Computed values

monoclinic IrAsP (P2₁) was studied in r²SCAN, where its C44 equals 113 GPa, its C55 equals 106 GPa, its C66 equals 131 GPa, its C15 equals 16.6 GPa, its C25 equals -21.2 GPa and its C35 equals -31.5 GPa.
orthorhombic CrRh (Pmma) was studied in r²SCAN, where its C11 equals 333 GPa, its C12 equals 78.8 GPa, its C13 equals 99.4 GPa, its C22 equals 321 GPa, its C23 equals 123 GPa and its C33 equals 336 GPa.